| formula | space group | theory | density of states within about 0.4 eV of the Fermi level [states/eV per atom] |
|---|---|---|---|
| LaPdPb₂ | P4/mmm, tetragonal | LDA (VWN) | 0.622 |